Crystal	Space group	Method	Result	observed
tetragonal Mn<sub>5</sub>CuGa<sub>4</sub>	P4/mmm	r2SCAN	highest magnetic moment on any atom 3.73 μ_B; μ_0M_s 0.35 T; magnitude of the spin polarization at the Fermi level 12 %; FM stabilisation energy against the most favourable competing order -56 meV per magnetic atom	-
hexagonal gallium phosphide	-	AFQMC on cohesion (against r²SCAN)	cohesive energy correction ΔE<sub>coh</sub> from AFQMC 0.12 eV per atom	-
cubic Sr<sub>3</sub>Ni<sub>4</sub>In<sub>4</sub>	I-43m	r2SCAN	compression modulus 66 GPa	-
tetragonal AgInSiSe<sub>4</sub>	I-4	HSE06	calculated band gap E<sub>g</sub> 2.3 eV	-
Ruddlesden-Popper strontium orthotitanate	-	HSE06	total magnetic moment per atom 0.0 μB per atom	-
orthorhombic SrO<sub>2</sub> (strontium peroxide)	Immm	r²SCANh	E<sub>form</sub> -2.1 eV per atom	SrO2 (tetragonal, I4/mmm): formation enthalpy = -153.2 kcal/mol (298 K)
rhombohedral CdInSbTe	R3m	HSE06	calculated direct band gap 0.82 eV	-
tetragonal ordered AlAs<sub>0.5</sub>P<sub>0.5</sub>	P-4m2	r2SCAN	E<sub>form</sub> -0.7 eV per atom	-